* trigonal Al1 C1 N1 Si1 (P3m1): hybrid DFT (HSE06) E_form -0.39 eV atom⁻¹
* triclinic As1 Li1 Mn2 O6 (P-1): r²SCAN+U E_form -1.88 eV atom⁻¹
* tetragonal H4 I5 N1 Sn1 (P-42m), no spin: DFT (r2SCAN) E_form -0.41 eV atom⁻¹
* trigonal Al1 Li2 Rh1 S4 (P-3m1): DFT (r2SCAN) E_form -1.18 eV atom⁻¹
* orthorhombic niobium(IV) iodide (Cmc21): r²SCAN+D4 E_form -0.58 eV atom⁻¹; vs experiment: formation enthalpy -260 kJ/mol
* monoclinic Ir2 K1 S4 (P2/m), no spin: DFT-PBE E_form -0.57 eV atom⁻¹
* rhombohedral F6 Li1 Lu1 Rb2 (R-3m): hybrid DFT (HSE06) E_form -3.44 eV atom⁻¹
* hexagonal Fe3Ge: DFT (r2SCAN) E_form -0.04 eV atom⁻¹
* brucite-type calcium dihydroxide: DFT-PBE E_form -1.89 eV atom⁻¹; vs experiment: formation enthalpy -2.044 eV/atom (portlandite, 298 K)
* rhombohedral Pb1 Te2 Tl2 (R-3m): r²SCAN+rVV10 E_form -0.39 eV atom⁻¹
* KFePdF6 (P4mm): hybrid DFT (HSE06) E_form -2.28 eV atom⁻¹
* rhombohedral Co1 Fe1 O3 (R-3): r²SCAN+rVV10 E_form -1.51 eV atom⁻¹
* cubic Ca1 Ir1 Li1 (F-43m): DFT (r2SCAN) E_form 0.11 eV atom⁻¹
* RbIF6 (R-3m): DFT-PBE E_form -1.91 eV atom⁻¹
* trigonal Al1 Ni2 Zn1 (P-3m1): DFT (r2SCAN) E_form -0.46 eV atom⁻¹
* tetragonal As1 Ni1 Ti1 (P4/nmm): r²SCAN+rVV10 E_form -0.81 eV atom⁻¹
* MnCoGa4 (P42/mmc): DFT (r2SCAN) E_form -0.10 eV atom⁻¹
* orthorhombic Hf1 N1 O2 Y1 (Pna21): DFT (r2SCAN) E_form -3.12 eV atom⁻¹
* rhombohedral rubidium beryllium borate fluoride (R32): DFT (r2SCAN) E_form -3.04 eV atom⁻¹
* triclinic Na3VO2(HIO6)·5H2O (P-1): r²SCAN+rVV10 E_form -1.34 eV atom⁻¹
* Na2PdCl6 (R-3): r²SCAN+rVV10 E_form -1.31 eV atom⁻¹
* triclinic Bi4 I2 O7 Ra2 (P1): r²SCAN+rVV10 E_form -1.71 eV atom⁻¹
* trigonal La1 Mn1 Sr8 (P-3m1): DFT (r2SCAN) E_form 0.01 eV atom⁻¹
* rhombohedral Ir1 Lu1 Se3 (R-3): DFT (r2SCAN) E_form -1.07 eV atom⁻¹
* hexagonal B2 Co3 Sc1 (P6/mmm), no spin: DFT (r2SCAN) E_form -0.45 eV atom⁻¹
* rhombohedral Au2 Sb3 (R-3m): r²SCAN+rVV10 E_form -0.01 eV atom⁻¹
* triclinic Mn2 O6 V1 (P1): r²SCAN+U E_form -2.02 eV atom⁻¹
* monoclinic nickel(II) perrhenate (C2/m): r²SCAN+U+rVV10 E_form -1.70 eV atom⁻¹
* hexagonal B1 Ir1 Y1 (P63/mmc): DFT (r2SCAN) E_form -0.80 eV atom⁻¹
* orthorhombic K2 Ni1 O2 (Cmmm), no spin: r²SCAN+rVV10 E_form -1.31 eV atom⁻¹
* CdV2O5Cl2 (C2/m): r²SCAN+rVV10 E_form -2.14 eV atom⁻¹
* Cs2LiLuF6 (Fm-3m): PBE0 E_form -3.44 eV atom⁻¹